MgHgZn2S4 (space group I-42m) by DFT-r2SCAN => formation enthalpy -0.94 eV/atom
ZrNi4Sn (space group F-43m), spin polarization neglected by DFT-r2SCAN => formation enthalpy -0.35 eV/atom
MnCo4Ge6 (space group P-3m1), no spin by DFT-r2SCAN => formation enthalpy 0.17 eV/atom
Tl24PbMg3Cl32 (space group Pm-3m) by HSEsol => formation enthalpy -1.18 eV/atom
Hf2ZrGe2 (space group P4/mbm) by DFT-r2SCAN => formation enthalpy -0.81 eV/atom
Hf4AlC3 (space group P63/mmc) by DFT-r2SCAN => formation enthalpy -0.95 eV/atom
Y3Ru2Au (space group P4/mmm) by DFT-r2SCAN => formation enthalpy -0.56 eV/atom
V40C16Cl (space group P1), spin polarization neglected by DFT-r2SCAN => formation enthalpy -0.41 eV/atom
HfNb2C3 (space group P-3m1) by r2SCAN+rVV10 => formation enthalpy -0.84 eV/atom
CaNi2F6 (space group Pbcn) by DFT-r2SCAN => formation enthalpy -2.89 eV/atom
La3NbO7 (space group Cmcm) by DFT-r2SCAN => formation enthalpy -3.58 eV/atom
AgCuMgSnTe4 (space group I-4) by r2SCAN+rVV10 => formation enthalpy -0.35 eV/atom
NaBa3N (space group P63/mmc) by r2SCAN+rVV10 => formation enthalpy -0.41 eV/atom
YZrIn6 (space group P4/mmm) by DFT-r2SCAN => formation enthalpy -0.41 eV/atom
Zr2NiGa3 (space group Cm) by DFT-r2SCAN => formation enthalpy -0.65 eV/atom
chalcopyrite CuGaSe2 (space group I-42d) by r2SCANh => formation enthalpy -0.63 eV/atom; vs experimental value: formation enthalpy -316.6 kJ/mol
LiZrSb (space group P4/nmm) by DFT-r2SCAN => formation enthalpy -0.57 eV/atom
AgZnInSe3 (space group Cm) by DFT-r2SCAN => formation enthalpy -0.62 eV/atom
pyrite-type PtP2 (space group Pa-3) by DFT-r2SCAN => formation enthalpy -0.79 eV/atom
DyAgTe2 (space group P-421m) by DFT-HSE06 => formation enthalpy -1.12 eV/atom
RbKTe2 (space group P-62m) by r2SCAN+rVV10 => formation enthalpy -1.00 eV/atom
Nb5In2 (space group I4/mmm) by DFT-r2SCAN => formation enthalpy -0.07 eV/atom
CaScSb (space group I4/mmm) by DFT-PBEsol => formation enthalpy -0.88 eV/atom
Cr3GeC (space group Cmcm) by DFT-r2SCAN => formation enthalpy -0.04 eV/atom